Computed values

r2SCAN gives a Va_Te⁰ center (site 1 of 4) in CdSeTeZn (P1, No. 1) (supercell size: 32 atoms) a mean outward shift of the defect site's first shell of neighbours of -0.325 Å and a largest shift of a host atom of 1.466 Å.

HSE06 predicts that the intermetallic Mg₄Pt₂PdAg (11-20) surface (R-3m, No. 166) (film thickness 9.0 Å) has a density of states within about 0.2 eV of the Fermi level of 0.318 states/eV per atom.